{"formula": "As₄S₃", "sg": "R-3m", "case": "at 1.5 GPa", "xc": "r²SCAN+D3(BJ)", "lowest zone-centre optic mode frequency (negative when imaginary) [1/cm]": 12.98}
{"formula": "HfZr3Pt2", "sg": "P4mm", "xc": "DFT-PBEsol", "lowest zone-centre optic mode frequency (negative when imaginary) [1/cm]": 71.80}
{"formula": "CsHF", "sg": "C2/m", "xc": "DFT-r2SCAN", "lowest zone-centre optic mode frequency (negative when imaginary) [1/cm]": 34.32, "direction-averaged optical dielectric constant": 2.061, "directionally averaged long-wavelength refractive index": 1.435}
{"formula": "NbSi₄C₅", "sg": "P3m1", "xc": "PET-OMat-S (machine-learned potential)", "lowest zone-centre optic mode frequency (negative when imaginary) [1/cm]": 85.99}
{"formula": "tetragonal double perovskite Sr₂CdWO₆", "sg": "I4/m", "case": "at 6 GPa", "xc": "DFT-r2SCAN", "lowest zone-centre optic mode frequency (negative when imaginary) [1/cm]": -71.45, "direction-averaged optical dielectric constant": 4.344, "directionally averaged long-wavelength refractive index": 2.084, "double refraction (ne − no)": 0.013}
{"formula": "Na₄RaP₂", "sg": "R-3m", "xc": "PET-MAD-S 1.6+D3(BJ) (machine-learned potential)", "lowest zone-centre optic mode frequency (negative when imaginary) [1/cm]": 42.55}
{"formula": "Cd4MgZnSe5Te", "sg": "Cm", "xc": "PET-OMat-S (machine-learned potential)", "lowest zone-centre optic mode frequency (negative when imaginary) [1/cm]": 35.65}
{"formula": "Au₂N₂C₂SO", "sg": "Pm", "xc": "optPBE-vdW", "lowest zone-centre optic mode frequency (negative when imaginary) [1/cm]": 44.47}
{"formula": "TaV₂SiC₄", "sg": "P3m1", "case": "+2% biaxial strain in the (10-10) plane, other dimensions held", "xc": "PET-OMat-S (machine-learned potential)", "lowest zone-centre optic mode frequency (negative when imaginary) [1/cm]": 68.39}
{"formula": "Sr₂PtCu₃", "sg": "R-3m", "xc": "DFT-HSE06", "lowest zone-centre optic mode frequency (negative when imaginary) [1/cm]": 60.28}
{"formula": "ZrAuCl₆", "sg": "P-1", "xc": "r²SCAN+D3(BJ)", "lowest zone-centre optic mode frequency (negative when imaginary) [1/cm]": 55.06}
{"formula": "FeOsRhGe", "sg": "F-43m", "xc": "DFT-PBEsol", "lowest zone-centre optic mode frequency (negative when imaginary) [1/cm]": 164.7}
{"formula": "Ga₃AlAsSb₃", "sg": "Pmm2", "case": "+1.2% biaxial strain in the (100) plane", "xc": "DFT-r2SCAN", "lowest zone-centre optic mode frequency (negative when imaginary) [1/cm]": 57.78}
{"formula": "Mg₃CdO₄", "sg": "Pmm2", "xc": "PET-OMat-S (machine-learned potential)", "lowest zone-centre optic mode frequency (negative when imaginary) [1/cm]": 77.76, "Tr(κL)/3 at 300 K [W/m·K]": 7.245, "lattice thermal conductivity (κxx + κyy + κzz)/3 at 300 K with one isotope per element [W/m·K]": 7.353}
{"formula": "HgSe", "sg": "Pnma", "xc": "r²SCAN+D3(BJ)", "lowest zone-centre optic mode frequency (negative when imaginary) [1/cm]": 13.92}
{"formula": "La₃ZnIn₂", "sg": "P4/mmm", "case": "+2.25% biaxial strain in the (001) plane, other dimensions held", "xc": "DFT-PBEsol", "lowest zone-centre optic mode frequency (negative when imaginary) [1/cm]": 57.39}